| Formula | Case | Method | Remark | Result |
|---|---|---|---|---|
| bare monoclinic HfO2(-111) | F atom (bonded to 2 Hf of the surface) of reacted XeF2 (split into Xe (on Hf) and 2 × F (on Hf)), coverage 0.76 per nm² | r²SCAN ΔSCF on r²SCAN+rVV10 geometries | its lab check passed, but had no case like this; other products may be lower | F 1s core ionization energy (relative to the vacuum level of the surface with no adsorbate, calibrated using one experimental peak) 690.26 eV |
| amorphous Al2O3 with 7.2 OH groups/nm² | F atom (in F5Mo; bonded to Mo; one of 4 alike) of reacted MoF6 (split into F5MoO (with O from the slab, with no bond to the surface) and F (on Al)), adsorption density 0.90 nm⁻² | HSE06 ΔSCF on r²SCAN+rVV10 geometries | its lab check passed, but had no case like this; one small patch, and a learned potential made the glass; the surface is metastable, as it has a lower form; includes a rearrangement of the slab; other products may be lower | F 1s core ionization energy (relative to the vacuum level of the surface with no adsorbate, calibrated using one experimental peak) 690.53 eV |
| α-quartz SiO2(0001) with 9.7 F per nm² | surface F atom (bonded to Si; 0.9 Å below the surface's top heavy atom; one of 7 alike) | HSE06 ΔSCF on r²SCAN+rVV10 geometries | its lab check passed, but had no case like this | F 1s core-electron binding energy (CEBE) relative to vacuum after calibration to a single measured line 693.46 eV |
| Si(100)-(2×1) with every dimer capped by one OH and one H, the OH groups aligned on one side of the row | F atom (in C2HF3O2; bonded to C; one of 3 alike) of reacted CF3COOH (inserted into a surface Si-Si bond), adsorption density 0.85 nm⁻² | r²SCAN ΔSCF on r²SCAN+rVV10 geometries | other products may be lower | F 1s core ionization energy (relative to the vacuum level of the surface with no adsorbate, calibrated using one experimental peak) 692.59 eV |